Crystal; Symmetry; Case; Method; Result
GaY3O6; #36; +2% biaxial strain in the (001) plane; HSE06; "distance from yttrium to the furthest atom in its first coordination sphere 2.652 angstrom; ε⊥ (normal to the (001) plane) -1.095 %"
Y5O7; #12; +3% uniaxial strain along [010]; r²SCAN; "distance from yttrium to the furthest atom in its first coordination sphere 2.556 angstrom; average lateral strain -0.659 %"
YGe3; #63; at 2 GPa; r²SCAN; "distance from yttrium to the furthest atom in its first coordination sphere 3.227 angstrom; relative volume variation -2.345 %"